First-principles data

the HF2⁻-mediated cleavage of the Si–N bond in the Si-rich SiN_x cluster Si(SiH3)3–NHSiH3 in aqueous solution (microsolvated by 3 extra waters, 1 mol/L etchant, associative route) was studied in ωB97M-V/SMD//B3LYP-D4 (remark: this method missed its lab check; ωB97M-V's Si-N barriers are far below those from measured etch rates), where its ΔE‡_elec(gas) contribution to ΔG‡ (25 °C) equals -46.8 kJ mol⁻¹, its solvation contribution to the Gibbs free energy of activation (implicit solvent, 25 °C) equals 33.6 kJ mol⁻¹, its zero-point vibrational energy (ZPVE) contribution to the Gibbs energy of activation at 25 °C equals 4.7 kJ mol⁻¹, its thermal enthalpy contribution to the Gibbs free energy of activation at 25 °C equals 1.2 kJ mol⁻¹ and its entropic contribution (−TΔS‡) to the Gibbs free energy of activation at 25 °C equals 51.9 kJ mol⁻¹.
Within ωB97M-V/SMD//B3LYP-D4, the reaction Sn(OH)3-OSn(OH)2CH3 + HF (aqueous Sn–O cleavage, tin-oxo resist cluster model) (pathway with the entering group first bound to the metal, at 1 M etchant with 3 more explicit waters) (remark: this method missed its lab check; the metal has fewer neighbors than in many solids, so may react far more easily than its film; the metal may hold too few waters; ωB97M-V's barriers on metals are below measured ones; forms with a further bridge, which can be much lower, were left out) is found to have a ΔE‡_elec(gas) contribution to ΔG‡ (25 °C) of 4.5 kJ mol⁻¹, a solvation contribution to the Gibbs free energy of activation (implicit solvent, 25 °C) of 38.4 kJ mol⁻¹, a zero-point vibrational energy (ZPVE) contribution to the Gibbs energy of activation at 25 °C of -3.8 kJ mol⁻¹, a thermal enthalpy contribution to the Gibbs free energy of activation at 25 °C of -0.7 kJ mol⁻¹ and an entropic contribution (−TΔS‡) to the Gibbs free energy of activation at 25 °C of -0.4 kJ mol⁻¹.
Within ωB97M-V/SMD//B3LYP-D4, Si–Cl bond cleavage in SiH3-Cl by HF in aqueous solution (microsolvated by 3 extra waters, 1 mol/L etchant, associative route) (remark: this method missed its lab check) is found to have a ΔE‡_elec(gas) contribution to ΔG‡ (25 °C) of -0.1 kJ mol⁻¹, a solvation contribution to the Gibbs free energy of activation (implicit solvent, 25 °C) of -14.7 kJ mol⁻¹, a zero-point vibrational energy (ZPVE) contribution to the Gibbs energy of activation at 25 °C of 1.4 kJ mol⁻¹, a thermal enthalpy contribution to the Gibbs free energy of activation at 25 °C of 1.1 kJ mol⁻¹ and an entropic contribution (−TΔS‡) to the Gibbs free energy of activation at 25 °C of 39.6 kJ mol⁻¹.